DFT results

Calculations on Rh(EtCp)(CO)2 adsorbed on Rh(111) precovered with 10.2 H per nm² (1.57 nm² cell) with r2SCAN+rVV10//rev-vdW-DF2 (remark: the same calculation in rev-vdW-DF2 missed its lab check on clean surfaces; it may split as it lands; the slab's lower magnetic state isn't used) yield a ΔE_ads relative to the clean surface (positive = weaker adsorption) of 0.26 eV. With optB88-vdW//rev-vdW-DF2, we obtain for Mo(C6H6)2 adsorbed on Mo(321) precovered with 10.8 NH per nm² (1.67 nm² cell) (remark: the same calculation in rev-vdW-DF2 missed its lab check on clean surfaces; an adsorbed state may be short-lived; it may split as it lands; an adsorbate's ring lies on the surface, and has nearly left its metal; it binds differently on the clean surface) a ΔE_ads relative to the clean surface (positive = weaker adsorption) of 4.29 eV. With rev-vdW-DF2, we obtain for H adatom on Ru(10-15) precovered with 2.4 ethylbenzene molecules per nm² (1.69 nm² cell, PhEt: ethylbenzene) (remark: this method missed its lab check on clean surfaces; the clean surface's cell may differ in width) a ΔE_ads relative to the clean surface (positive = weaker adsorption) of -0.03 eV. With optB88-vdW//rev-vdW-DF2, we obtain for SiH2I2 adsorbed on Ni/Si-terminated NiSi(111) precovered with 1.9 (Cp) per nm² (1.54 nm² cell) (remark: the same calculation in rev-vdW-DF2 missed its lab check on clean surfaces; an adsorbed state may be short-lived; the clean surface's cell may differ in width; it binds differently on the clean surface) a ΔE_ads relative to the clean surface (positive = weaker adsorption) of -0.03 eV. Calculations on Al(CH3)3 adsorbed on Al-terminated θ-CuAl2(001) precovered with 1.1 iPr-amd per nm² (1.83 nm² cell, iPr-amd: N,N'-diisopropylacetamidinate) with rev-vdW-DF2 (remark: this method missed its lab check on clean surfaces; the clean surface's cell may differ in width) yield a ΔE_ads relative to the clean surface (positive = weaker adsorption) of 0.00 eV. Calculations on SiH3 adsorbed on Si-terminated tetragonal MoSi2(112) precovered with 1.8 C6H6 per nm² (1.65 nm² cell) with optB88-vdW//rev-vdW-DF2 (remark: the same calculation in rev-vdW-DF2 missed its lab check on clean surfaces; an adsorbed state may be short-lived; the clean surface's cell may differ in width) yield a ΔE_ads relative to the clean surface (positive = weaker adsorption) of 0.16 eV. With RPBE//rev-vdW-DF2, we obtain for Co(acac)3 adsorbed on Si-terminated CoSi2(111) precovered with 2.0 N(CH3)2 per nm² (1.49 nm² cell, acac: acetylacetonate) (remark: the same calculation in rev-vdW-DF2 missed its lab check on clean surfaces; it binds differently on the clean surface) a ΔE_ads relative to the clean surface (positive = weaker adsorption) of -0.99 eV. Calculations on Ni(CO)4 adsorbed on Al/Ni-terminated NiAl(110) precovered with 12.8 Al per nm² (0.94 nm² cell) with optB88-vdW//rev-vdW-DF2 (remark: the same calculation in rev-vdW-DF2 missed its lab check on clean surfaces; the surface itself rearranges; an adsorbed state may be short-lived; the clean surface was searched harder than the layer) yield a ΔE_ads relative to the clean surface (positive = weaker adsorption) of 0.72 eV. With r2SCAN+rVV10//rev-vdW-DF2, we obtain for adsorbed SiH3SiH2 on Si-terminated TaSi2(10-12) carrying 7.9 pre-adsorbed Br per nm² (lateral cell area: 1.53 nm²) (remark: the same calculation in rev-vdW-DF2 missed its lab check on clean surfaces; the surface itself rearranges; an adsorbed state may be short-lived; the layer has a lower arrangement that the search missed; may include a further rebuilding of the surface; the clean surface was searched harder than the layer) a ΔE_ads relative to the clean surface (positive = weaker adsorption) of 2.23 eV. Calculations on Al(CH3)3 adsorbed on Al-terminated RuAl(100) precovered with 1.9 dmbd per nm² (1.61 nm² cell, dmbd: 2,3-dimethylbutadiene) with RPBE//rev-vdW-DF2 (remark: the same calculation in rev-vdW-DF2 missed its lab check on clean surfaces; the clean surface's cell may differ in width) yield a ΔE_ads relative to the clean surface (positive = weaker adsorption) of 0.59 eV. Calculations on CH3CHOH(ad) on an Ir(111) slab preloaded with 1.9 C5H4Et groups per nm² (lateral cell area: 1.61 nm²) with optB88-vdW//rev-vdW-DF2 (remark: the same calculation in rev-vdW-DF2 missed its lab check on clean surfaces; the clean surface's cell may differ in width) yield a ΔE_ads relative to the clean surface (positive = weaker adsorption) of 0.11 eV. With rev-vdW-DF2, we obtain for SiH3 adsorbed on Co/Si-terminated CoSi(100) precovered with 0.6 iPr-dad per nm² (1.56 nm² cell, iPr-dad: 1,4-diisopropyl-1,4-diazabutadiene) (remark: this method missed its lab check on clean surfaces; the clean surface's cell may differ in width) a ΔE_ads relative to the clean surface (positive = weaker adsorption) of -0.18 eV. With r2SCAN+rVV10//rev-vdW-DF2, we obtain for Al(CH3)2 on Al/Ir-terminated IrAl(110) with 9.8 preadsorbed F atoms/nm² (lateral cell area: 1.02 nm²) (remark: the same calculation in rev-vdW-DF2 missed its lab check on clean surfaces; the surface itself rearranges; an adsorbed state may be short-lived; the layer has a lower arrangement that the search missed; the search may have missed a lower arrangement of the layer; may include a further rebuilding of the surface; it binds differently on the clean surface) a ΔE_ads relative to the clean surface (positive = weaker adsorption) of -0.93 eV. Calculations on the Al(CH3)2Cl adsorbate on an Al3Sc(111) slab with Al/Sc termination and 3.0 preadsorbed C5H5 per nm² (lateral cell area: 2.03 nm²) with r2SCAN+rVV10//rev-vdW-DF2 (remark: the same calculation in rev-vdW-DF2 missed its lab check on clean surfaces; the surface itself rearranges; an adsorbed state may be short-lived; may include a further rebuilding of the surface; the clean surface's cell may differ in width) yield a ΔE_ads relative to the clean surface (positive = weaker adsorption) of 0.57 eV. Calculations on Pt(CH2CHCH2)2 adsorbed on Si-terminated PtSi(011) (axes b < a < c) precovered with 17.7 Pt per nm² (1.58 nm² cell) with rev-vdW-DF2 (remark: this method missed its lab check on clean surfaces; the surface itself rearranges; it binds differently on the clean surface) yield a ΔE_ads relative to the clean surface (positive = weaker adsorption) of 0.53 eV. With RPBE//rev-vdW-DF2, we obtain for adsorbed SiH3SiHSiH3 on Si-terminated Mo3Si(110) carrying 14.8 pre-adsorbed F per nm² (lateral cell area: 1.35 nm²) (remark: the same calculation in rev-vdW-DF2 missed its lab check on clean surfaces; the surface itself rearranges; the layer rearranges into a lower form than its reference; an adsorbate has partly split; may include a further rebuilding of the surface) a ΔE_ads relative to the clean surface (positive = weaker adsorption) of 2.87 eV. Calculations on SiHCl3 on δ-Ni2Si(100) in the b < a < c setting, Ni-terminated, precovered with Cl (5.7 nm⁻²) (lateral cell area: 1.05 nm²) with RPBE//rev-vdW-DF2 (remark: the same calculation in rev-vdW-DF2 missed its lab check on clean surfaces; an adsorbed state may be short-lived; it may split as it lands) yield a ΔE_ads relative to the clean surface (positive = weaker adsorption) of 1.09 eV. With RPBE//rev-vdW-DF2, we obtain for Ti(N(CH3)2)2Cl2 adsorbed on Si-terminated C54-TiSi2(111) precovered with 13.9 H per nm² (lateral cell area: 1.36 nm²) (remark: the same calculation in rev-vdW-DF2 missed its lab check on clean surfaces; the surface itself rearranges; may include a further rebuilding of the surface; it binds differently on the clean surface) a ΔE_ads relative to the clean surface (positive = weaker adsorption) of 0.26 eV. With optB88-vdW//rev-vdW-DF2, we obtain for WCl6 adsorbed on the I-precovered (4.8 nm⁻²), Si-terminated (112) surface of tetragonal WSi2 (lateral cell area: 1.24 nm²) (remark: the same calculation in rev-vdW-DF2 missed its lab check on clean surfaces; the layer rearranges into a higher form than its reference, and a lower one may exist; an adsorbed state may be short-lived; it binds differently on the clean surface) a ΔE_ads relative to the clean surface (positive = weaker adsorption) of 1.79 eV.